First-principles data

Q: What does DD-PBE0 on HSE06 geometries give for a defect pair of Al-site Be and N-site S in AlN (charge +1, spin 1/2, about Cs symmetry, nucleus: Al with 4 N at 1.87 to 1.90 Å, 1.9 Å from the atom with the most spin, mean of 2 alike) (remark: the isotropic part lacks core polarization)?
A: The isotropic hyperfine parameter a for ²⁷Al is -27.0 MHz and the axial part b of the aluminum-27 hyperfine interaction (A∥ = A_iso + 2b) is 1.22 MHz.

Task: estimate the B2GP-PLYP-D3(BJ)//ωB97X-D3(BJ) result for the gas-phase dissociative ionization e⁻ + PMe2(NiPr2) → PMe(NiPr2) + CH3⁺ + 2 e⁻ (remark: not checked against measurements).
Answer: 0 K thermochemical threshold energy 12.69 eV